Computed values

compound	space group	case	theory	remark	result
Pb2ZrTiO6	No. 107	-	hybrid DFT (HSE06)	-	calculated energy band gap 3.64 eV
GeSb2Te4	R3m	sheet, 1 layer	HSE03	doubtful: the step to a band edge, which was taken from another method's bands, may not hold here	valence band maximum below the vacuum level 4.62 eV